Simulation summary

Ru2Ir3Ag3 [Pmm2] by HSE12 => theoretical band gap 0.00 eV